We ran r²SCAN+SOC on InAlSe3 [#9] and found that its E_f is -0.8 eV/atom. When NaCd2GaSe2S2 [Fmm2] is calculated with r²SCAN+D3(BJ), the E_f is -0.9 eV/atom. We ran SCAN+rVV10 on ZrTiC [#59] (remark: doubtful: it includes the strain energy of another functional's geometry) and found that its E_f is -0.7 eV/atom. We ran PET-OMAD-S (machine-learned potential) on HfZrV2Ge2 [#107] and found that its E_f is -0.7 eV/atom. When NaNbO2 [#160] is calculated with RPA@r²SCAN, the E_f is -2.4 eV/atom. We ran OFR2 on HfCu4Zn [#216] and found that its E_f is -0.2 eV/atom. When AlTe (aluminum monotelluride) [#216] is calculated with RPA@r²SCAN, the E_f is 0.1 eV/atom. We ran HSE06 hybrid DFT on Rb3Na2I5 [#71] and found that its E_f is -1.6 eV/atom. We ran MACE-MPA-0 (machine-learned potential) on Na4SrAs2 [#166] and found that its E_f is -0.6 eV/atom. We ran optB88-vdW on ZnGeAs2 (zinc germanium arsenide) [#33] (remark: doubtful: it includes the strain energy of another functional's geometry) and found that its E_f is -0.1 eV/atom. Experiment gives ZnGeAs2 (I-42d) a formation enthalpy of -73.2 kJ/mol. When Ba4AgZn [#123] is calculated with DFT (PBEsol), the E_f is -0.1 eV/atom. We ran r2SCAN meta-GGA on TlMgInI2Br4 [#5] and found that its E_f is -1.2 eV/atom.